Simulation summary

Formula  Symmetry  Case  Method  Theoretical largest eigenvalue gap in the neighborhood of the Fermi level [eV]  Theoretical energy separation between the highest filled and lowest empty states [eV]
aluminum tetraoxycarbide (Al4CO4)  Cmc21  substitutional phosphorus on the aluminum site (site 1 of 3), dopant: P, 12.5%  HSEsol  3.871  3.871